| crystal | space group | functional | result | expt. |
|---|---|---|---|---|
| cubic Fe3Pt | Fm-3m, no. 225 | r²SCAN | crystallographic density D_x 11.59 g/cm3; energy relative to the most stable decomposition products 26 meV atom⁻¹; cohesive energy E_c 5.10 eV per atom; D(E_F) 0.58 per eV per atom | - |
| tetragonal As (arsenic) | I4/mmm, no. 139 | GGA-PBE | crystallographic density D_x 5.57 g/cm3; energy relative to the most stable decomposition products 111 meV atom⁻¹; cohesive energy E_c 2.86 eV per atom; D(E_F) 0.43 per eV per atom | As (R-3m): cohesive energy 302.5 kJ/mol (atomisation enthalpy); As (grey, rhombohedral, R-3m): density 5700 kg/m³, or 5.7 g/cm³ |
| RaVHO2 | C2/m | r²SCAN+U+rVV10 | crystallographic density D_x 7.49 g/cm3; energy relative to the most stable decomposition products -72 meV atom⁻¹ | - |
| Re6SiB2 | Pbcn | r²SCAN | crystallographic density D_x 17.65 g/cm3; energy relative to the most stable decomposition products 138 meV atom⁻¹; cohesive energy E_c 7.05 eV per atom; D(E_F) 0.42 per eV per atom | - |
| monoclinic Ag3C6CdKN6 | C2, no. 5 | r²SCAN | crystallographic density D_x 3.05 g/cm3; cohesive energy E_c 4.76 eV per atom | - |
| half-Heusler MnNiSb | F-43m, no. 216 | r²SCAN+rVV10 | crystallographic density D_x 7.75 g/cm3; cohesive energy E_c 4.10 eV per atom; D(E_F) 0.284 per eV per atom | density 7530 kg/m³ (C1_b half-Heusler) |
| cubic perovskite calcium ferrate(IV) | Pm-3m, no. 221 | r²SCAN | crystallographic density D_x 4.55 g/cm3; energy relative to the most stable decomposition products 32 meV atom⁻¹; cohesive energy E_c 5.30 eV per atom; D(E_F) 0.17 per eV per atom | - |
| Ra2TiMoO6 | I4/mmm | r²SCAN+U | crystallographic density D_x 8.37 g/cm3; energy relative to the most stable decomposition products 9 meV atom⁻¹ | - |
| orthorhombic MnO4ScTi | Imma, no. 74 | r²SCAN+U | crystallographic density D_x 4.19 g/cm3; energy relative to the most stable decomposition products 104 meV atom⁻¹ | - |
| delafossite AgCrO2 | R-3m | r²SCAN+U | crystallographic density D_x 6.62 g/cm3 | density 6.63 g/cm³ (delafossite type) |
| KZn3InO5 | R3m | r²SCAN | crystallographic density D_x 5.55 g/cm3; energy relative to the most stable decomposition products 13 meV atom⁻¹; cohesive energy E_c 3.88 eV per atom | - |
| rhombohedral CsI4Mo | R3m, no. 160 | r²SCAN+rVV10 | crystallographic density D_x 4.81 g/cm3; energy relative to the most stable decomposition products 57 meV atom⁻¹; cohesive energy E_c 2.92 eV per atom | - |